Simulation summary

| compound | symmetry | case | method | smallest-magnitude principal value of the ¹⁷O hyperfine tensor [MHz] | oxygen-17 hyperfine interaction tensor eigenvalue with the middle absolute value [MHz] | largest-magnitude principal value of the ¹⁷O hyperfine tensor [MHz] | core correction A1c to the ¹⁷O Fermi-contact hyperfine coupling [MHz] |
|---|---|---|---|---|---|---|---|
| monoclinic hafnium dioxide | P21/c, No. 14 | (Ti_Hf–Zr_Hf) defect complex, charge +1, spin 1/2, about C1 symmetry, nucleus: O with 1 Ti at 2.06 Å, 1 Zr at 2.24 Å and 1 Hf at 2.27 Å, with the most spin | HSE06 hybrid DFT | 72.7 | 74.5 | -292 | 105 |
| sapphire (aluminium oxide) | - | (F_O–Hf_Al) defect complex, charge -1, spin 1/2, about C1 symmetry, nucleus: O with 4 Al at 1.86 to 1.98 Å, 3.28 Å from the atom with the most spin | HSE06 hybrid DFT | -7.99 | -8.59 | -12.9 | 0.68 |